First-principles data

Compound & Symmetry & System & Functional & Remark & Enthalpy of formation [eV atom⁻¹] & lab value \\
\hline
Hf4TiSnS12 & P-1 & - & vdW-DF-cx & - & -1.6 & - \\
CoNiGeSi & P21/m & - & r²SCAN & doubtful: it includes the strain energy of another functional's geometry & -0.3 & - \\
ilmenite-type zinc metasilicate & - & - & GGA-PBEsol & - & -2.3 & ZnSiO3 (phase not stated): formation enthalpy = -1260 kJ/mol (298 K) \\
CsSnI2Cl & P4/mmm & - & GGA-PBEsol & - & -1.2 & - \\
Na3CuI4 & P-43m & - & PET-MAD-S 1.6 (machine-learned potential) & - & -1.2 & - \\
In2Al3P2As3 & R3m & - & PET-OMat-S (machine-learned potential) & - & -0.4 & - \\
ZrSn2S3Se3 & Cm & - & DFT-LDA & doubtful: it includes the strain energy of another functional's geometry & -0.7 & - \\
Ni2GaSb & Pmn21 & - & GGA-PBE & doubtful: it includes the strain energy of another functional's geometry & -0.2 & - \\
BaLaGaO4 & P212121 & - & GGA-PBE & - & -2.7 & - \\
Cd3Se2S & Imm2 & - & PET-MAD-S 1.6 (machine-learned potential) & - & -0.8 & - \\
TiPtSiGe & Pmn21 & - & PET-OMAD-S (machine-learned potential) & - & -0.6 & - \\
SnGe2N4 & P21/m & - & PET-OMAD-S (machine-learned potential) & - & 0.0 & - \\
B2NP & P3m1 & - & r²SCAN & doubtful: it includes the strain energy of another functional's geometry & -0.3 & - \\
ZrSnS4 & P2/m & - & MACE-MPA-0+D3(BJ) (machine-learned potential) & - & -1.0 & - \\
In2TeSe & - & two-dimensional crystal & MACE-MPA-0 (machine-learned potential) & - & -0.4 & - \\
TiNbO4 & Cmmm & - & GGA-PBEsol & - & -2.9 & - \\
Ni3Cd2Sn2 & C2/m & - & r²SCAN & doubtful: it includes the strain energy of another functional's geometry & 0.0 & - \\
Cs4Pb2SnGeI12 & Pm & - & MS2 & doubtful: it includes the strain energy of another functional's geometry & -1.1 & - \\
Sc3Al2N5 & Immm & - & DFT-LDA & doubtful: it includes the strain energy of another functional's geometry & -2.0 & - \\
Sn2Si3CGe4 & Cm & - & optB88-vdW & - & 0.3 & - \\
Y4P2SeS2 & P-42m & - & r²SCAN & doubtful: it includes the strain energy of another functional's geometry & -1.5 & - \\
olivine-type lithium iron arsenate & - & - & r²SCAN & not the ground state & -1.6 & - \\
dysprosium aluminate & R-3c & - & MACE-MPA-0 (machine-learned potential) & - & -3.5 & DyAlO3 (perovskite, Pnma): formation enthalpy = -1794.6 kJ/mol (298 K) \\
BaScGeSi & Amm2 & - & GGA-PBE & - & -0.5 & - \\
TiIn & Imma & - & SevenNet-0 (machine-learned potential) & - & -0.1 & - \\
AlTaTe4 & P2/m & - & PET-OMAD-S (machine-learned potential) & doubtful: it includes the strain energy of another functional's geometry & -0.3 & - \\
In3Ga2AlN6 & P3m1 & - & PET-MAD-S 1.6 (machine-learned potential) & - & -0.5 & - \\
PtSnSe & P213 & - & PET-OMat-S (machine-learned potential) & - & -0.6 & - \\
Fe9CoPt2 & P2/m & - & GGA-PBEsol & - & 0.0 & - \\
In6AlGaP8 & P1 & - & PBE+D3 & doubtful: it includes the strain energy of another functional's geometry & -0.3 & - \\
Ga2Al2As3Sb & R3m & - & PET-OMat-S (machine-learned potential) & - & -0.3 & - \\
WMoTe4 & Pmma & - & DFT-LDA & doubtful: it includes the strain energy of another functional's geometry & -0.2 & - \\